First-principles data

Q: What does r²SCAN+rVV10 give for Ba9Sb3N2 [P-3m1]?
A: The N 2p orbital occupancy per atom is 4.7 and the DOS-weighted average of E − EF over occupied N 2p states is -2.67 eV.

Q: What does r²SCAN+rVV10 give for La4TcCl5 [C2/m, #12]?
A: The theoretical energy gap is 0.00 eV.

Q: What does r²SCAN give for BaPtZn [P6_3/mmc, #194]?
A: The λ_dip (reflectance) is 470 nm and the R at the reflectance dip is 38 %.

Q: What does r²SCAN give for NiAuZn2 [P4/mmm, #123]?
A: The λ_dip (reflectance) is 480 nm and the R at the reflectance dip is 38 %.

Task: estimate the r²SCAN+rVV10 result for Ca2Al(OH)6I·2H2O [P1, #1].
Answer: hole band mass in a direction inclined at 3° to [100] 4.1 m_0, hole effective mass mh* at 14° from the b* axis 14 m_0 and hole effective mass mh* at 5° from the (001) normal 37 m_0

Task: estimate the r²SCAN+rVV10 result for NiPt2Te6 [C2/m].
Answer: average QTAIM charge of Ni 0.10 e, average QTAIM charge of Pt -0.43 e and average QTAIM charge of Te 0.13 e

Task: estimate the r²SCAN result for BaAg2In5 [Immm, #71].
Answer: E_f -0.31 eV atom⁻¹

Task: estimate the r²SCAN+rVV10 result for La6Ge2Bi3Te [C2/m, #12].
Answer: E_f -1.25 eV atom⁻¹